{"formula": "Bi₂SeTe₂", "case": "2D sheet, two layers, parallel, Te over Se", "xc": "DFT (LDA)", "remark": "doubtful", "ionisation energy [eV]": 5.8}
{"formula": "monoclinic CdMgSeS", "sg": "Pc", "case": "2 + 2 superlattice", "xc": "PET-OMAD-S (machine-learned potential)", "bulk modulus B [GPa]": 53}